Calculated properties

r²SCAN+rVV10//rev-vdW-DF2 predicts that the reaction Ti(N(CH3)2)2Cl2* → Ti(N(CH3)2)Cl2* + N(CH3)2* on Al-terminated Al3Ti(110) precovered with 2.9 N(CH3)2 per nm² (1.4 nm² cell) (remark: the same calculation in rev-vdW-DF2 missed its lab check on clean surfaces' barriers; the layer rearranges into a higher form than its reference, and a lower one may exist; may include the slab's own magnetism) has an energy barrier for the surface reaction from the adsorbed initial state of 1.03 eV.
rev-vdW-DF2 gives the CH3CH(CH3)NH2* → CH3CH(CH3)NH* + H* step on a θ-CuAl2(101) slab with mixed Al/Cu termination (remark: this method missed its lab check) an energy barrier for the surface reaction from the adsorbed initial state of 1.02 eV and a transition-state energy referenced to the vapor-phase reactant of -0.16 eV.
r²SCAN+rVV10//rev-vdW-DF2 predicts that the reaction Ru(acac)2* → Ru(acac)* + acac* on Al/Ru-terminated RuAl(110) (acac: acetylacetonate) (remark: the same calculation in rev-vdW-DF2 missed its lab check; a much lower path may exist; DFT didn't follow the whole path; the slab's lower magnetic state isn't used) has an energy barrier for the surface reaction from the adsorbed initial state of 1.82 eV.
optB88-vdW//rev-vdW-DF2 predicts that iodine loss from adsorbed SiI3CH2CHCH2 (SiI3CH2CHCH2* → SiI2CH2CHCH2* + I*) on the Ni/Si-terminated NiSi(010) slab with bulk axes b < a < c (remark: the same calculation in rev-vdW-DF2 missed its lab check) has an energy barrier for the surface reaction from the adsorbed initial state of 0.21 eV and a transition-state energy referenced to the vapor-phase reactant of -2.12 eV.
RPBE//rev-vdW-DF2 gives Al(CH3)2Cl* → Al(CH3)2* + Cl*, Al/Ni-terminated NiAl(110), 1.2 iPr-amd nm⁻² precoverage (1.64 nm² cell, iPr-amd: N,N'-diisopropylacetamidinate) (remark: the reactant is unbound in this method, so this means little) an energy barrier for the surface reaction from the adsorbed initial state of 0.51 eV.
r²SCAN+rVV10//rev-vdW-DF2 gives the reaction Ru(CH2CHCHCH2)(PhEt)* → Ru(PhEt)* + CH2CHCHCH2* on Ru(0001) precovered with 5.0 O per nm² (1.59 nm² cell, PhEt: ethylbenzene) (remark: the same calculation in rev-vdW-DF2 missed its lab check on clean surfaces' barriers; a pose with a barely broken bond is lower; an adsorbed state may be short-lived; the barrier may be far too high, as the path may not begin at the reactant's lowest pose; DFT didn't follow the whole path) an energy barrier for the surface reaction from the adsorbed initial state of 1.29 eV.
r²SCAN+rVV10//rev-vdW-DF2 predicts that the O-transfer step from adsorbed CHC(CF3)(O)O to the Ir(100) surface, CHC(CF3)(O)O* → CHC(CF3)O* + O* (remark: the same calculation in rev-vdW-DF2 missed its lab check; the barrier may be too low, as DFT didn't follow the whole path) has an energy barrier for the surface reaction from the adsorbed initial state of 0.22 eV.
r²SCAN+rVV10//rev-vdW-DF2 gives the reaction iPr-dad* → CH3CH(CH3)NCHCHNC(CH3)CH3* + H* on Ni(111) (iPr-dad: 1,4-diisopropyl-1,4-diazabutadiene) (remark: the same calculation in rev-vdW-DF2 missed its lab check) an energy barrier for the surface reaction from the adsorbed initial state of 0.80 eV and a transition-state energy referenced to the vapor-phase reactant of -2.40 eV.
rev-vdW-DF2 gives the dissociation of SiH3N(C(CH3)(NCH(CH3)2))(CH(CH3)2)* into SiH2N(C(CH3)(NCH(CH3)2))(CH(CH3)2)* and H* on Co/Si-terminated CoSi2(110) (remark: this method missed its lab check; a lower, chelated state may have been missed; it probably has a faster way to split) an energy barrier for the surface reaction from the adsorbed initial state of 0.59 eV.
rev-vdW-DF2 gives MoO2F2* → MoOF2* + O* on Mo(110) precovered with 10.7 NH/nm² (in-plane cell area 1.12 nm²) (remark: this method missed its lab check on clean surfaces' barriers; the layer rearranges into a higher form than its reference, and a lower one may exist; the barrier may be too high, as the path starts above the reactants' lowest state; the saddle has no imaginary mode on a rigid slab; the saddle is mainly another motion than the bond's breaking) an energy barrier for the surface reaction from the adsorbed initial state of 0.75 eV.
rev-vdW-DF2 gives H atom transfer from adsorbed NH2 to the Al-terminated Ni2Al3(10-11) surface, leaving NH* (remark: this method missed its lab check) an energy barrier for the surface reaction from the adsorbed initial state of 1.58 eV.
optB88-vdW//rev-vdW-DF2 gives the reaction CH3CHCH2* → CH2CHCH2* + H* on Si-terminated PtSi(011) (axes b < a < c) precovered with 15.8 Si per nm² (in-plane cell area 1.58 nm²) (remark: the same calculation in rev-vdW-DF2 missed its lab check on clean surfaces' barriers; the surface itself rearranges; the barrier may be too high, as the path starts above the reactants' lowest state; the search may have missed a lower arrangement of the layer) an energy barrier for the surface reaction from the adsorbed initial state of 1.93 eV.